[WC] GeSiCSn (P3m1, #156): density of states within about 0.4 eV of the Fermi energy = 0.169 states/eV per atom